Task: estimate the optB86b-vdW result for Ge2 Se3 in P-3m1.
Answer: volume 22.2 Å³/atom

Task: estimate the r2SCAN+rVV10 result for the (100) facet of Cd1 N2 Si1 in Pna21.
Answer: surface energy 1.95 J/m2

Task: estimate the r2SCAN result for Nd3 P1 S3 in R3c.
Answer: volume 23.0 Å³/atom

Q: What does r2SCAN give for the (210) facet of Bi1 Sc2 Te1 in Pbcm?
A: The work function is 4.16 eV.

Q: What does r2SCAN+rVV10 give for Sc2 Se2 Te1 in Immm?
A: The shear modulus is 32 GPa and the Young's modulus is 79 GPa.

Task: estimate the Meep, on r2SCAN result for rock-salt TiO.
Answer: wire-grid extinction ratio at 248 nm -0.1 dB and wire-grid transmittance at 248 nm 68 %

Task: estimate the Meep, on r2SCAN result for PtInGe in Cmce.
Answer: wire-grid extinction ratio at 193 nm 17.8 dB and wire-grid transmittance at 193 nm 30 %

Task: estimate the HSE06, of the electrons alone, at long wavelengths result for fergusonite LuNbO4.
Answer: birefringence 0.111 and refractive index 2.075

Task: estimate the r2SCAN result for Ge1 Ta1 in P213.
Answer: shear modulus 99 GPa and Young's modulus 253 GPa

Task: estimate the r2SCAN result for MgIn2Te4 in I-4.
Answer: shear modulus 14 GPa and Young's modulus 35 GPa

Q: What does HSE06 give for Br1 Cl2 Si1 in C2/m?
A: The calculated band gap is 5.92 eV.

Q: What does HSE06 give for Mg6 Se1 Te5 in C2/m?
A: The calculated least direct gap is 1.18 eV, the calculated band gap with spin-orbit coupling is 0.88 eV, the density is 4.75 g/cm³ and the energy above competing phases is 75 meV/atom.